Computed values

compound & symmetry & system & functional & remark & equilibrium activation energy of diffusion as an interstitial, from its most stable site (Ni-rich) [eV] & equilibrium activation energy of diffusion as an interstitial, from its most stable site (Si-rich) [eV] \\
\hline
NiSi & #62 & Mo dissolved, rich limits set by the pure elements or spontaneous vacancies, ignoring other compounds & optB86b-vdW on r2SCAN geometries & not checked against measurements & 3.58 & 4.56 \\